We ran HSE06 hybrid DFT on VW3CN3 (space group Pmm2) and found that its density of electronic states g(E) within roughly 0.2 eV on either side of the Fermi level is 0.350 states/eV per atom.
When L11 PtPd is calculated with r2SCAN meta-GGA, the density of electronic states g(E) within roughly 0.2 eV on either side of the Fermi level is 1.799 states/eV per atom, the mean magnitude of the group velocity on the Fermi surface is 3.573 10⁵ m/s, the direction-averaged Drude plasma frequency is 7.654 eV, the intraband plasma frequency ω_p (E ∥ ab) is 7.897 eV, the bare c-axis plasma frequency ω_p,c is 7.142 eV and the ρ × λ (directional average) is 4.501 10⁻¹⁶ Ω m².
We ran GGA-PBEsol on Hf2PdAu3 (space group P4mm) and found that its density of electronic states g(E) within roughly 0.2 eV on either side of the Fermi level is 0.292 states/eV per atom, its G_VRH is 69.42 GPa, its aggregate Young's modulus Y (VRH) is 184.8 GPa, its elastic stiffness c11 is 223.6 GPa, its elastic stiffness c12 is 174.9 GPa and its elastic stiffness c13 is 127.0 GPa.
When VRuCoSi3 (space group R3m) (+2% equibiaxial strain in (0001)) is calculated with HSE06 hybrid DFT, the density of electronic states g(E) within roughly 0.2 eV on either side of the Fermi level is 0.417 states/eV per atom, the elastic strain energy is 11.62 meV per atom and the mean biaxial stress (tension positive) is 6.526 GPa.
We ran r2SCAN meta-GGA on Ge5C3 (space group Cm) (+2% biaxial strain parallel to (001), zero out-of-plane strain) and found that its density of electronic states g(E) within roughly 0.2 eV on either side of the Fermi level is 0.084 states/eV per atom, its elastic strain energy is 10.05 meV per atom and its mean biaxial stress (tension positive) is 5.378 GPa.
When MoReSi (space group P-62m) is calculated with DFT-LDA, the density of electronic states g(E) within roughly 0.2 eV on either side of the Fermi level is 0.498 states/eV per atom.
When RuTeF (space group P3m1) is calculated with rVV10, the density of electronic states g(E) within roughly 0.2 eV on either side of the Fermi level is 0.775 states/eV per atom, the mean magnitude of the group velocity on the Fermi surface is 1.705 10⁵ m/s, the spin polarization near E_F is -98.73 %, the G_VRH is 13.59 GPa, the aggregate Young's modulus Y (VRH) is 37.57 GPa and the elastic stiffness c11 is 81.98 GPa.
We ran HSE06 hybrid DFT on La6MnZnN2 (space group I4/mmm) (+2.4% equibiaxial strain in (110)) and found that its density of electronic states g(E) within roughly 0.2 eV on either side of the Fermi level is 0.566 states/eV per atom, its spin polarization near E_F is -30.00 % and its maximum local spin moment is 4.883 μB.